AsPO2F6 (space group P-1, No. 2), at 8 GPa by r²SCAN+D3(BJ) → cell length a 5.013 angstrom, b-axis length 6.385 angstrom, unit-cell parameter c 6.660 angstrom, ρ 4.044 g/cc, mean NN distance 1.602 angstrom, shortest bond length from F to its first coordination sphere 1.500 angstrom
K2PtP2 (space group Cmcm) by PET-OMAD-S (machine-learned potential) → VRH shear modulus G 12.49 GPa, Young's modulus (Voigt–Reuss–Hill average) 31.61 GPa, polycrystalline Poisson's ratio ν (Hill average) 0.265, longitudinal sound speed in the polycrystalline material 3.015 km s⁻¹, v_t (polycrystal) 1.704 km s⁻¹, Debye temperature from elastic constants 190.8 K
MoZrCN (space group P31m, No. 157) by PBEsol → V/N 11.9 A^3/atom
Pb3SeO4I2 (space group Amm2) by MS-B86bl → CBM effective mass 0.57 m_e
CuAl2-type Ta2Ni (space group I4/mcm), -1.5% biaxial strain in the (001) plane by r²SCAN → relative change in the (001) interplanar spacing 1.037 %
TlInK2I6 (space group R3, No. 146) by r²SCAN → ρ 4.210 g/cc, mean NN distance 3.110 angstrom, cell length a 8.567 angstrom, unit-cell parameter c 21.58 angstrom, average distance from the In site to its 6 nearest neighbors 2.952 angstrom
WTa2Ge6 (space group C222, No. 21) by vdW-DF3-opt2 → calculated E_g 0.00 eV
Pt2Si2S5O (space group Cm, No. 8) by rVV10 → CBM effective mass 0.49 m_e